orthorhombic Nb12Si11B (#38) / GGA-PBEsol / shear modulus: 105 GPa / elastic modulus (E): 268 GPa
monoclinic LiRbSi10O21 (#13) / r2SCAN+rVV10 / net spin moment: 0.0 μ_B/atom
monoclinic In2K2GeSe6 (#9) / r2SCAN+rVV10 / V/N: 31 Å3/atom
hexagonal Si6N7 (#175) / r2SCAN meta-GGA / shear modulus: 82 GPa / elastic modulus (E): 211 GPa
Gd2O3 (R-3c) / r2SCAN meta-GGA / E_form: -3.7 eV per atom; vs expt.: Gd2O3 (C-type cubic (bixbyite), Ia-3): formation enthalpy -1830 kJ/mol (298 K)
Ba3SrTi4O12 (I4mm) / r2SCAN, at 0 K, by one route / spontaneous polarization: 37.0 μC/cm²
orthorhombic Re2AuPdN4 (#25) / r2SCAN meta-GGA / K0: 282 GPa
triclinic H3P7O9 (#1), spin polarization neglected / r2SCAN meta-GGA / V/N: 20 Å3/atom
orthorhombic SnPd2Ba4O8 (#71) / HSE06 hybrid DFT / calculated band gap: 1.6 eV
Ba2Nd2Mg2H (I-4) / r2SCAN+rVV10 (remark: 4f moments left out; the magnetic order is undecided) / largest local moment: 0.03 μ_B / Js: 0.03 T / absolute spin polarisation at the Fermi level: 11 %
monoclinic InCuTeS (#9) / HSE06 with spin-orbit coupling / difference between the direct and fundamental band gaps (HSE06+SOC): 0.01 eV / spin–orbit lowering of the HSE06 gap Eg: 0.12 eV
monoclinic W2TlO6F(001) (#5) / r2SCAN+rVV10 / valence band maximum below the vacuum level: 6.6 eV